TASK run on CrFrTe₂ [No. 166] finished: average electron effective mass = 0.26 m₀
PBEsol+DMFT run on C₆H₁₆CoN₁₀O₈ [No. 2], biaxially strained by +3.6% in the (001) plane finished: computed energy band gap = 3.64 eV
DFT (r2SCAN) run on alpha-quartz germania [No. 152], +1.5% [11̄00] uniaxial strain, lateral dimensions fixed finished: E(ε) − E(0) = 0.230 meV per atom, applied uniaxial stress (σ > 0 for tension) = 0.879 GPa
DFT (PBEsol) run on Ni₅Ba₆O₁₅ [No. 155], pressure: 9 GPa finished: average volume per atom = 12.6 Å³/atom
DFT (r2SCAN) run on FeCs₂F₅ [No. 123] finished: crystal density = 3.961 g/cm3, mean nearest-neighbour distance = 2.225 Å, lattice parameter along the a axis = 6.585 Å, length of lattice vector c = 4.028 Å, avg. NN distance at the Fe site (6 neighbors) = 1.948 Å
rVV10 run on C₁₆H₂₈CuN₂O₂ [No. 15] (remark: doubtful: the cell isn't fully relaxed) finished: directional harmonic mean hole mass ⟨1/mh*⟩⁻¹ = 5.303 m₀, highest spin magnetic moment among all atomic sites = 0.537 μB
SOGGA11 run on RuV₇ [No. 139], ε_[001] = -3%, uniaxial finished: density of states within about 0.2 eV of the Fermi energy = 1.198 states/eV per atom, E(ε) − E(0) = 8.238 meV per atom, applied uniaxial stress (σ > 0 for tension) = -6.128 GPa
PET-OMat-S (machine-learned potential) run on SnIn₂Cl₄ [No. 12] finished: formation energy from the elements = -1.06 eV atom⁻¹
HSE06@PBE run on K₃SiF₇ [No. 127] finished: computed energy band gap = 8.55 eV
DFT (r2SCAN) run on ordered Hf₀.₅Zr₀.₅O₂ [No. 88] finished: average volume per atom = 11.1 Å³/atom
DFT (PBEsol) run on Co2Au2InSb [P-6m2] finished: density of states within about 0.2 eV of the Fermi energy = 0.822 states/eV per atom, degree of spin polarisation around EF = -38.62 %, highest spin magnetic moment among all atomic sites = 0.511 μB
SCAN run on AgPt₂Mg₄ [No. 166], biaxially strained by -1.6% in the (0001) plane finished: density of states within about 0.2 eV of the Fermi energy = 0.348 states/eV per atom
HISS run on 36H-silicon carbide, +1% (0001) biaxial strain, out-of-plane dimension fixed finished: computed smallest direct gap = 4.529 eV [experimental value: unstrained SiC (3C, F-43m): smallest direct gap = 6.0 eV (298 K)]
DFT (PBEsol) run on Pd₂Ni₃Co₃ [No. 47] finished: formation energy from the elements = 0.06 eV atom⁻¹
DFT (r2SCAN) run on CuCoY₄S₂ [No. 38] finished: density of states within about 0.2 eV of the Fermi energy = 0.626 states/eV per atom
DFT (r2SCAN) run on hafnium disulfide [No. 29] finished: average electron effective mass = 0.82 m₀